With DFT (r2SCAN), we obtain for a Ga atom (bonded to 4 O; 3.41 Å from the defect) at interstitial H (charge -1; as a hydroxyl; nearest metals Zn at 2.5 Å, Zn at 2.6 Å, In at 2.7 Å, In at 2.8 Å and In at 3.1 Å) in amorphous phase of In-Ga-Zn-O with 1:3:6 cation stoichiometry (remark: such values missed their lab check; a learned potential made the glass; metals trap two of the electrons, and in HSE06 such forms are almost never as stable as charge +1) a NQCC C_Q for Ga-71 of -22.0 MHz and an electric-field-gradient (EFG) asymmetry η of 0.56. Calculations on a Ga atom (neighbours O at 1.86, 1.87, 1.96 and 2.18 Å; H at 1.55 Å; nearest metal Ga at 2.77 Å; 1.55 Å from the defect) at interstitial H (charge -1; as H on metal; nearest metals Ga at 1.6 Å, Ga at 2.1 Å, Ga at 2.5 Å, Ga at 3.0 Å and Ga at 3.7 Å) in amorphous Ga-Zn oxide (Ga:Zn = 5:1) with DFT (r2SCAN) (remark: such values missed their lab check; a learned potential made the glass; usually not the lowest form at this charge; includes a lasting rearrangement of the glass) yield a NQCC C_Q for Ga-71 of -26.1 MHz and an electric-field-gradient (EFG) asymmetry η of 0.35. Calculations on a Ga atom (bonded to 4 O; 3.23 Å from the defect) at interstitial H (charge -1; as a hydroxyl; nearest metals Ga at 2.4 Å, Ga at 2.5 Å, Ga at 2.5 Å, In at 2.9 Å and Ga at 3.2 Å) in amorphous In-Ga oxide (In:Ga = 1:2) with HSE06 on r2SCAN geometries (remark: such values missed their lab check; a learned potential made the glass; metals trap two of the electrons, and in HSE06 such forms are almost never as stable as charge +1) yield a NQCC C_Q for Ga-71 of -15.1 MHz. Calculations on a Ga atom (bonded to 5 O; 3.71 Å from the defect) at an O vacancy holding one H (charge +1; as H on metal; the missing O was bonded to 3 Ga; nearest metals Ga at 1.7 Å, Ga at 1.9 Å, Ga at 2.8 Å, Ga at 2.9 Å and Ga at 3.2 Å) in amorphous form of Ga₂O₃ with DFT (r2SCAN) (remark: such values missed their lab check; a learned potential made the glass) yield a NQCC C_Q for Ga-71 of 17.8 MHz and an electric-field-gradient (EFG) asymmetry η of 0.33. Calculations on a Ga atom (neighbours O at 1.81, 1.82 and 1.93 Å; H at 1.60 Å; nearest metal Ga at 3.05 Å; 1.6 Å from the defect) at an O vacancy holding one H (charge +1; as H on metal; the missing O was bonded to 1 In, 1 Ga and 1 Zn; nearest metals Ga at 1.7 Å, In at 2.3 Å, Zn at 2.4 Å, In at 3.3 Å and Zn at 3.3 Å) in amorphous phase of In-Ga-Zn-O with 2:1:2 cation stoichiometry with DFT (r2SCAN) (remark: such values missed their lab check; a learned potential made the glass) yield a NQCC C_Q for Ga-71 of 23.8 MHz and an electric-field-gradient (EFG) asymmetry η of 0.49. With LAK on r2SCAN geometries, we obtain for a Ga atom (bonded to 5 O; 2.98 Å from the defect) at interstitial H (charge -1; as a hydroxyl; nearest metals Zn at 2.5 Å, Zn at 2.6 Å, Zn at 3.0 Å, Ga at 3.0 Å and Zn at 3.2 Å) in amorphous Ga-Zn oxide (Ga:Zn = 1:1) (remark: such values missed their lab check; a learned potential made the glass; metals trap two of the electrons) a NQCC C_Q for Ga-71 of 21.8 MHz. With LAK on r2SCAN geometries, we obtain for a Ga atom (bonded to 5 O; 2.80 Å from the defect) at interstitial H (charge -1; as H on metal; nearest metals Ga at 1.5 Å, Ga at 2.7 Å, Ga at 2.8 Å, Ga at 2.9 Å and Ga at 3.1 Å) in amorphous In-Ga-O with In:Ga = 1:5 (remark: such values missed their lab check; a learned potential made the glass; usually not the lowest form at this charge; the sign means little, as η is near 1) a NQCC C_Q for Ga-71 of -25.2 MHz. With DFT (r2SCAN), we obtain for a Ga atom (bonded to 4 O; 2.57 Å from the defect) at two interstitial H from a split H2 (charge 0; as one H on metal and a hydroxyl; the metals nearest to either H are Zn at 1.7 Å, Zn at 1.7 Å, Zn at 2.3 Å, Ga at 2.4 Å and Ga at 2.6 Å) in reduced-density amorphous InGaZnO₄ (ρ = 5.53 g cm⁻³) (remark: such values missed their lab check; a learned potential made the glass) a NQCC C_Q for Ga-71 of 9.0 MHz and an electric-field-gradient (EFG) asymmetry η of 0.85.